With r2SCAN, we obtain for monoclinic NbWMo3 (C2/m, monoclinic) (remark: metallic, and in good metals electrons carry most of the heat) a ratio of bulk to shear moduli (K/G) of 2.22, a longitudinal sound velocity vL of 5.98 km s⁻¹, a S-wave velocity VS of 3.17 km s⁻¹, a vm of 3.55 km s⁻¹, a T_Debye of 418 K and a theoretical minimum κL of 1.1 W/(m·K).